{"formula": "amorphous WO₃ with 4.1 × 10¹⁴ OH/cm² (model of W native oxide)", "case": "reaction C2H3O2* + H* → AcOH at a full inhibitor layer of acetic acid (bound by AcOH + OH* → C2H3O2* + H2O; 3.4 per nm²), 1.46 nm² cell", "xc": "transition-state theory on HSE06-D3(BJ)//r²SCAN+rVV10", "remark": "r2SCAN+rVV10 missed its lab check on layers' densities and losses; a higher saddle may lie on the way; one patch of a glass that a learned potential made; the loss may only thin the layer", "log₁₀ of the net reaction rate per surface site (s⁻¹) at 150 °C, side reactions ignored": 2.3, "log₁₀ of the net reaction rate per surface site (s⁻¹) at 250 °C, side reactions ignored": 4.6, "log₁₀ of the net reaction rate per surface site (s⁻¹) at 350 °C, side reactions ignored": 5.9, "log₁₀ of the net reaction rate per surface site (s⁻¹) at 450 °C, side reactions ignored": 6.8}
{"formula": "bare Si(100), with buckled dimers (p(2×2))", "case": "C atom (bonded to 3 H and F) of intact adsorbed CH3F, coverage 0.85 per nm²", "xc": "r²SCAN on r²SCAN+rVV10 geometries", "remark": "less sure, as electrons probably drifted into a level that the hole pulls down", "net Bader charge of the core-ionized carbon atom, core-hole charge included [e]": -0.64, "number of electrons gained by the adsorbate on core-hole formation from Bader analysis, which overestimates the charge transfer": 0.44}
{"formula": "titanium trialuminide (TiAl₃)", "sg": "I4/mmm, tetragonal", "case": "Ir(Ti)", "xc": "RPBE on r²SCAN geometries", "remark": "not checked against measurements", "dissolution energy of Ir with elemental bulk Ir and Ti as reference states [eV]": 0.13}
{"formula": "amorphous InGaZnO_x (In/Ga/Zn molar ratio 4/2/3)", "case": "O atom (bonded to 2 In and 1 Zn at 1.91 to 2.06 Å), defect-free, quenched sample 3", "xc": "LAK on r²SCAN geometries", "remark": "such values missed their lab check; a learned potential made the glass", "oxygen-17 quadrupolar coupling C_Q [MHz]": 4.46}
{"formula": "amorphous InGaZnO4 of low density (4.75 g/cm³)", "case": "Zn atom (bonded to 4 O; 3.85 Å from the defect) at an O vacancy holding one H (charge -1; as H on metal; the missing O was bonded to 2 In and 1 Ga; nearest metals Ga at 1.6 Å, In at 2.3 Å, Ga at 3.3 Å, In at 3.6 Å and In at 3.7 Å)", "xc": "HSE06 on r²SCAN geometries", "remark": "such values missed their lab check; a learned potential made the glass; metals trap two of the electrons, and in HSE06 such forms are almost never as stable as charge +1", "electric quadrupole interaction constant C_Q(⁶⁷Zn) [MHz]": -16.6}
{"formula": "SiH₂N(C(CH₃)(NCH(CH₃)₂))(CH(CH₃)₂)* on NiSi₂(111) (Si termination)", "xc": "rev-vdW-DF2", "remark": "this method missed its lab check", "reaction energy of formation from gaseous CH₄, NH₃, SiH₄ and H₂ [eV]": 5.01}
{"formula": "the gas-phase reaction H2O + SiH(NH2)3 → H2 + Si(OH)(NH2)3", "case": "second reactant: a molecular model of a hydride on nitride; surface modeled: silicon nitride", "xc": "PBE0-D3(BJ)//ωB97X-D3(BJ)", "remark": "not checked against measurements", "ΔrH(298 K) [kJ/mol]": -101.2}
{"formula": "wurtzite-type AlN with gallium substituted on 12.5% and lutetium on 12.5% of the cation sites", "case": "stress-free, one quasi-random Al36Ga6Lu6N48 cell", "xc": "PBEsol", "remark": "the same calculation in r2SCAN+rVV10 missed its lab check", "kt² [%]": 8.8}